Calculated properties

According to r2SCAN with HSE06 band edges, the NbSn2/AlN (000-1) interface (remark: this method failed its lab check) has an n-type barrier height of 1.90 eV and a p-type barrier height of 3.71 eV. At the r2SCAN+rVV10 with HSE06 band edges level, a film of tetragonal HfO2 (001) on orthorhombic InGaN2 (100) [wurtzite (11-20)] shows a band offset VBM(film) − VBM(substrate) of -2.03 eV and a band offset CBM(film) − CBM(substrate) of 2.68 eV. According to r2SCAN+rVV10, NiAl(110) on WB(112) (α-MoB structure) has a work of separation (WoS) of 3.38 J m⁻², a work of adhesion (limited to the metal's work of cohesion) of 3.38 J m⁻², a wetting angle θ of 46 deg and a metal–substrate distance of 1.68 Å. According to r2SCAN+rVV10 with HSE06 band edges, a film of rhombohedral BaTiO3 (11-20) on rhombohedral Ca2PI (10-14) has a band offset VBM(film) − VBM(substrate) of -2.39 eV and a band offset CBM(film) − CBM(substrate) of -1.05 eV.